Computed values

With r2SCAN, we obtain for ordered YHg<sub>0.75</sub>Zn<sub>0.25</sub> in P4/mmm (at 8 GPa) a V/N of 23 A^3/atom.
With PBEsol, we obtain for ordered Cd<sub>0.75</sub>Zn<sub>0.25</sub>S<sub>0.5</sub>Te<sub>0.5</sub> in P3m1 a V/N of 28 A^3/atom.